Simulation summary

Q: What does HSE06-D3(BJ)//r2SCAN+rVV10 with a CCSD(T) cluster correction give for the etch step (*Si)2(*SiH)Si• + SF4(g) → (*Si)2(*SiH)SiF + SF3(g) (the dangling bond taking F from SF4) on Si(100)-(2×1):H with one H per dimer atom (1.18 nm² surface cell) (remark: this method missed its lab check on barriers; semilocal DFT tends to lower or remove radicals' barriers)?
A: The activation barrier (from the adsorbed state) is 0.59 eV and the transition-state energy (relative to the separated reactants) is 0.32 eV.

Task: estimate the HSE06 on r2SCAN geometries result for a Zn atom (bonded to 4 O; 2.60 Å from the defect) at interstitial H (charge +1; as a hydroxyl; nearest metals Ga at 2.3 Å, Ga at 2.4 Å, Ga at 2.6 Å, Zn at 2.6 Å and Zn at 3.0 Å) in amorphous GaZnO_x (Ga/Zn = 2/1) (remark: such values missed their lab check; a learned potential made the glass).
Answer: quadrupole coupling C_Q of ⁶⁷Zn 25.9 MHz

Q: What does PBEsol give for the band of the antisymmetric Si-O stretch of OH bonded to Si (one mode per cell) at the reacting site before the step Si-O-H* + HfCl4 → Si-O-HfCl3* + HCl (earlier: SiCl4 binds at O-H and loses Cl as HCl, then H2O replaces the grafted group's Cl with OH, releasing HCl (three times)) on α-cristobalite SiO2(101) slab bearing 4.9 single silanols (≡Si-OH) per square nanometer of surface (cell area 1.6 nm²) (remark: such values missed their lab check in r2SCAN+rVV10)?
A: The harmonic wavenumber is 968 cm-1.

Task: estimate the DD-r2SCAN result for N on the O site adjacent to Ge on the Al site in α-alumina (R-3c, rhombohedral) (ground-state configuration in each charge state) (remark: not checked against measurements).
Answer: lowest principal value of the elastic dipole (positive if it expands the crystal) (charge 0) 4.4 eV, middle principal value of the elastic dipole (positive if it expands the crystal) (charge 0) 5.2 eV and highest principal value of the elastic dipole (positive if it expands the crystal) (charge 0) 6.8 eV

Task: estimate the transition-state theory with Eckart tunneling on PW6B95-D3(BJ)//ωB97X-D3(BJ) result for the abstraction Ta(CH3)3Cl2(g) + CH3(g) → Ta(CH3)3Cl(g) + CH3Cl(g) (remark: not checked against measurements; strong spin-orbit coupling is left out).
Answer: log10 of the rate constant in cm³ molecule⁻¹ s⁻¹ (100 °C, high-pressure limit) -22.4, log10 of the rate constant in cm³ molecule⁻¹ s⁻¹ (200 °C, high-pressure limit) -20.3, log10 of the rate constant in cm³ molecule⁻¹ s⁻¹ (300 °C, high-pressure limit) -18.8 and log10 of the rate constant in cm³ molecule⁻¹ s⁻¹ (400 °C, high-pressure limit) -17.8

Q: What does G0W0@ωB97X-D3(BJ)//ωB97X-D3(BJ) give for gaseous ZrCpCl3 (name: trichloro(cyclopentadienyl)zirconium) (remark: not checked against measurements)?
A: The binding energy of occupied level 1 (counted from the highest, with levels of like energy grouped) is 9.9 eV, the binding energy of occupied level 2 (counted from the highest, with levels of like energy grouped) is 11.2 eV, the binding energy of occupied level 3 (counted from the highest, with levels of like energy grouped) is 11.7 eV, the binding energy of occupied level 4 (counted from the highest, with levels of like energy grouped) is 12.2 eV, the binding energy of occupied level 5 (counted from the highest, with levels of like energy grouped) is 12.6 eV and the binding energy of occupied level 6 (counted from the highest, with levels of like energy grouped) is 14.2 eV.

Q: What does LAK on r2SCAN geometries give for an O atom (bonded to 2 Ga and 1 Zn at 1.85 to 1.91 Å) in amorphous GaZnO_x (Ga/Zn = 1/1) (pristine structure from quench run 4) (remark: such values missed their lab check; a learned potential made the glass)?
A: The quadrupole coupling C_Q of ¹⁷O is 5.05 MHz.

Task: estimate the r2SCAN result for interstitial H in non-crystalline In-Zn oxide of metal ratio In:Zn = 5:1 (two H–In bonds (1.79 Å, 2.24 Å), first O neighbour of H at 2.31 Å, defect in the -1 charge state) (remark: a learned potential made the glass; this method's wavenumbers just missed their lab check).
Answer: highest harmonic wavenumber of H 1529 cm-1 and Bader charge of H -0.41 e

Task: estimate the r2SCAN result for wz-Al0.75Sc0.25N containing compensating V_cation (2.08% of cation sites) and V_N (2.08% of N sites) (stress-free, single Al35Sc12N47 special quasirandom structure, collective polarization reversal through the hexagonal-BN-like intermediate) (remark: the same calculation in r2SCAN+rVV10 missed its lab check; real films switch at far lower fields).
Answer: intrinsic coercive field from the path's steepest slope (forward) 15.2 MV/cm and intrinsic coercive field from the path's steepest slope (backward) 16.3 MV/cm

Q: What does optB88-vdW//rev-vdW-DF2 give for *CH3C(O)2CHC(CH2)O + *O → *CH3C(O)2CHC(CH)O + *OH on Ir(100) (remark: the same calculation in rev-vdW-DF2 missed its lab check)?
A: The activation barrier from the separately adsorbed reactants is 1.29 eV.

Q: What does harmonic transition-state theory on RPBE//rev-vdW-DF2 give for the reaction Ta((CH3)3CN)(N(CH3)2)2(NH2)* → Ta((CH3)3CN)(N(CH3)2)2(NH)* + H* on N-terminated ε-TaN(10-11)?
A: The log10 of the forward rate constant in s⁻¹ (200 °C) is 3.4, the log10 of the forward rate constant in s⁻¹ (300 °C) is 5.1, the log10 of the forward rate constant in s⁻¹ (400 °C) is 6.4 and the log10 of the backward rate constant in s⁻¹ (300 °C, per site at unit coverages) is -4.7.

Task: estimate the r2SCAN result for (111) cleavage with V replacing Rh atoms at the fracture plane in rhodium (Fm-3m, cubic) (Γ_V = 4.0 nm⁻² (1 per 4 primitive 2D cells), cell charge q = 0, cut between atomic planes spaced by 2.19 Å, post-cleavage state with V on the geometry-optimized surface) (remark: r2SCAN probably overstates the clean faces' magnetism).
Answer: work function (of the face with V) 5.00 eV

Q: What does HSE06 give for Cl on the O site adjacent to Ca on the Zr site in monoclinic zirconia (charge -2, spin 1/2, on the O site with 3 Zr at a mean 2.09 Å, about C1 symmetry, nucleus: Zr with 7 O at 2.07 to 2.29 Å, 3.11 Å from the atom with the most spin)?
A: The net spin on the atom (in its Voronoi cell) is 0.186 electrons, the net s spin on the atom (in its PAW sphere) is 0.013 electrons, the net p spin on the atom (in its PAW sphere) is 0.001 electrons, the net d spin on the atom (in its PAW sphere) is 0.129 electrons and the net f spin on the atom (in its PAW sphere) is 0.001 electrons.

Q: What does r2SCAN+rVV10 give for a single Bi adatom on bare InP(110)?
A: The distance to the nearest P atom (at its lowest site) is 2.71 Å, the height above the clean surface's outermost atom (at its lowest site) is 1.11 Å, the Bader charge (at its lowest site) is 0.12 e and the magnitude of its Hirshfeld spin moment (at its lowest site) is 0.61 μB.

Q: What does HSE06 give for the H interstitial near the amorphous Al2O3/bixbyite In2O3(001) interface (2.6 Å deep on the bixbyite In2O3 side of interface 2, +1 charge state bonded to 1 O, -1 charge state bonded to 1 In) (remark: one site in one model)?
A: The net spin moment (charge state 0) is 1 μB, the intrinsic atomic orbital (IAO) charge of the H atom (charge state 0) is 0.06 e and the largest Hirshfeld spin of one atom, on H (charge state 0) is 0.43 μB.

Task: estimate the r2SCAN on HSE06 geometries result for Y on the Hf site adjacent to Y on the Hf site in hafnium silicate (I41/amd, tetragonal) (charge 0, spin 1, about C2h symmetry, nucleus: O with 1 Si at 1.61 Å, 1 Y at 2.20 Å and 1 Hf at 2.23 Å, 2.91 Å from the atom with the most spin, mean of 4 alike) (remark: in a test radical the isotropic part was over 25% off the all-electron value).
Answer: isotropic ¹⁷O hyperfine coupling a -3.48 MHz and axial ¹⁷O hyperfine coupling b (A∥ = a + 2b) -3.73 MHz

Q: What does optB86b-vdW on r2SCAN geometries give for vacancy-mediated migration of Fe in tungsten (Pm-3n, cubic) (on the W sublattice, in a pair with one W vacancy) (remark: not checked against measurements)?
A: The migration barrier (in all three dimensions) is 2.74 eV, the top of the highest hop in which the guest moves (above the lowest guest-vacancy pair) is 2.36 eV and the solute-vacancy binding energy (positive if they attract) is 0.02 eV.

Q: What does r2SCAN give for wurtzite AlN with Ca on 16.7% of the cation sites and Ti on 16.7% of the cation sites ((0001) film at +1% biaxial strain, one quasi-random Al32Ca8Ti8N48 cell, lowest unconstrained path found for polarization reversal in 48 formula units) (remark: not checked against measurements)?
A: The switching barrier is 46.0 meV per formula unit.

Task: estimate the r2SCAN result for an O atom (bonded to 2 In and 2 Zn; 3.15 Å from the defect) at an O vacancy holding one H (charge -1; as H on metal; the missing O was bonded to 3 In and 1 Zn; nearest metals In at 2.0 Å, In at 2.0 Å, Zn at 2.3 Å, In at 2.5 Å and In at 3.7 Å) in amorphous mixed oxide of indium, gallium and zinc in the atomic proportions 5:1:3 (remark: not checked against measurements; a learned potential made the glass; it may ionize in a larger cell; metals trap two of the electrons, and in HSE06 such forms are almost never as stable as charge +1; without the cell's charged background, about 0.2 eV higher per unit of positive charge; with the core hole its sign may differ).
Answer: initial-state O 1s binding-energy shift (relative to its element's mean in the defect-free film) -0.04 eV and initial-state O 1s binding-energy shift (relative to the same atom without the defect) -0.10 eV

Q: What does r2SCAN+rVV10 give for the band of the Mo-O stretch of O bonded to Mo and two Ti (one mode per cell) at the reacting site before the step MoO2Cl* → MoO2* + Cl* (earlier: MoO2Cl2 dissociates at its bond to Cl) on adsorbate-free anatase TiO2(101) (cell area 1.2 nm²)?
A: The mean length of the stretching bonds is 1.818 Å, the Cartesian force constant between the bond's two atoms (along the bond) is 25.8 eV/Å² and the share of the named motion in the band is 77 %.

Q: What does PBE0-D3(BJ)/SMD//B3LYP-D4 give for the aqueous cleavage of the Si-H bond of SiH3-H by OH⁻ with N(CH3)4⁺ (3 further explicit waters, etchant at 1 mol/L, its parts already together, associative path) (remark: this method missed its lab check; rough, as its top isn't a saddle)?
A: The Gibbs energy barrier at 25 °C (largest rise from the reactants or any minimum reached first) is 46.7 kJ/mol and the log10 of the Eyring rate per bond in s⁻¹ (25 °C, 1 mol/L of preassociated etchant) is 4.6.

Task: estimate the harmonic transition-state theory on optB88-vdW//rev-vdW-DF2 result for the reaction SiH4* → SiH3* + H* on Ni/Si-terminated NiSi(111) precovered with 2.6 PF3 per nm² (1.16 nm² cell) (remark: the same calculation in rev-vdW-DF2 missed its lab check on clean surfaces' barriers).
Answer: log10 of the forward rate constant in s⁻¹ (200 °C) 8.8, log10 of the forward rate constant in s⁻¹ (300 °C) 9.3, log10 of the forward rate constant in s⁻¹ (400 °C) 9.6, log10 of the backward rate constant in s⁻¹ (300 °C, per site at unit coverages) -0.8 and log10 of the reaction probability per collision from the gas (300 °C, if the layer doesn't block it) -2.1

Q: What does HISS give for the H interstitial adjacent to As on the Si site in 4H-silicon carbide (quasi-cubic (k) Si site, total magnetic moment 1 μB for q = +1 and 0 μB for q = 0, metastable configuration for q = 0) (remark: one charge is never the lowest (negative U); such values missed their lab check)?
A: The relaxation energy (charge +1, from the geometry of charge 0) is 0.65 eV, the Huang Rhys factor (charge +1, from the geometry of charge 0) is 12, the effective phonon energy (charge +1, along the +1/0 configuration coordinate) is 48 meV, the relaxation energy (charge 0, from the geometry of charge +1) is 0.66 eV, the Huang Rhys factor (charge 0, from the geometry of charge +1) is 12 and the effective phonon energy (charge 0, along the +1/0 configuration coordinate) is 51 meV.

Q: What does r2SCAN+rVV10 give for the etch step (*N)2(*NH)SiF + HCl(g) → (*N)(*NH)SiClF + *NH (HCl breaking the Si-N back bond (to *N)) on amorphous Si3N4 with 4.3 NH2 and 4.3 NH per nm² (at the Si that starts bonded to F at 1.61, N at 1.70, N at 1.78 and N at 1.82 Å, whose 1.78 Å bond breaks, 1.16 nm² cell) (remark: its edge-sharing tetrahedra may be unusually reactive; one patch of a glass that a learned potential made; one site of one small amorphous model; the surface is metastable, as it has a lower form)?
A: The zero-point correction to the reaction energy (from the separated reactants to the product) is 0.18 eV.

Task: estimate the PBEsol on HSE06 geometries result for Al on Ga's site next to Ca on Ga's site in wurtzite GaN (P63mc) (charge 0, spin 1/2, about C1 symmetry, nucleus: Ga with 4 N at 1.93 to 1.96 Å, 1.96 Å from the atom with the most spin).
Answer: quadrupole coupling eQVzz/h of ⁶⁹Ga 13.6 MHz and net spin on the atom (in its Voronoi cell) -0.002 electrons

Q: What does RPBE on rescaled r2SCAN geometries give for P bound to the Si vacancy in molybdenum disilicide (I4/mmm, tetragonal) (remark: not checked against measurements)?
A: The log10 of the vacancies per host atom needed to trap half of the P (100 °C) is -97.3, the log10 of the vacancies per host atom needed to trap half of the P (400 °C) is -53.9 and the log10 of the vacancies per host atom needed to trap half of the P (800 °C) is -33.7.

Task: estimate the r2SCAN result for an O atom (bonded to 3 Ga; 2.92 Å from the defect) at an O vacancy (charge +2; the missing O was bonded to 3 Ga; nearest metals Ga at 1.6 Å, Ga at 2.0 Å, Ga at 2.1 Å, Ga at 3.6 Å and Ga at 3.6 Å) in amorphous-phase Ga2O3 (remark: such values missed their lab check; a learned potential made the glass; includes a lasting rearrangement of the glass).
Answer: quadrupole coupling C_Q of ¹⁷O 6.08 MHz and field-gradient asymmetry η 0.14

Q: What does PBEsol give for sulfur atoms randomly occupying aluminum lattice sites in copper dialuminide (I4/mcm, tetragonal) (9% of Al sites, equivalent to 6.2 per 100 total lattice sites) (remark: many defects may have changed form on relaxing)?
A: The typical distance from S to the nearest S is 3.71 Å, the typical distance from S to the nearest Cu is 2.43 Å, the typical distance from S to the nearest Al is 2.40 Å, the typical distance from Cu to the nearest Cu is 2.43 Å, the typical distance from Cu to the nearest Al is 2.51 Å and the typical distance from Al to the nearest Al is 2.71 Å.

Q: What does B3LYP-D4/C-PCM give for the intermediate in the aqueous cleavage of the Si-C bond of Si(OH)F2-CH2SiH3 (a cluster model of SiC or SiCO) by water (helped by NH3) (3 further explicit waters, etchant at 1 mol/L, associative path; at this point: adduct)?
A: The Si-C distance (bond to the leaving group) is 1.873 Å.

Task: estimate the rev-vdW-DF2 result for an ordered monolayer of the carboxylic acid C13H23F3O2 (R-COOH → RCOO* + H*, R = 12,12,12-trifluorododecyl, H* on a surface anion) on clean wurtzite ZnO(10-10) slab (coverage 3.98 molecules nm⁻², 2 per surface cell) (remark: this kind of calculation missed its lab check; such tilts were far too large).
Answer: mean tilt of the tails from the surface normal 44 degrees

Task: estimate the r2SCAN+rVV10 result for a single Rh adatom at an A step (with a square microfacet) of Al(111) (remark: this method missed its lab check on barriers; the adatom is metastable, as it's lower once it enters or rearranges the surface; it may sink or react before it hops).
Answer: hopping barrier on the upper terrace 0.161 eV and hopping barrier along the step's foot 0.804 eV

Task: estimate the LAK with a full core hole on r2SCAN geometries result for an O atom (neighbours Zn at 1.99 Å (which has 4 O), Zn at 2.09 Å (4 O), In at 2.10 Å (5 O), In at 2.25 Å (6 O); 1.68 Å from the defect) at an O vacancy (charge +2; the missing O was bonded to 2 In and 2 Zn; nearest metals Zn at 1.9 Å, In at 1.9 Å, Zn at 2.0 Å, In at 2.5 Å and Zn at 3.0 Å) in amorphous InZnO_x (In/Zn = 1/2) (1 eV broadening, energies calibrated against the measured ZnO peak) (remark: such values missed their lab check; a learned potential made the glass).
Answer: onset of the O K-edge absorption (where the cross-section reaches 0.25 Mb) 531.38 eV, centroid of the O K-edge absorption (over 528 to 548 eV) 538.47 eV, peak energy of the O K-edge absorption (1st of 5 peaks) 532.7 eV, peak energy of the O K-edge absorption (2nd of 5 peaks) 534.4 eV, peak energy of the O K-edge absorption (3rd of 5 peaks) 537.1 eV and peak energy of the O K-edge absorption (4th of 5 peaks) 542.8 eV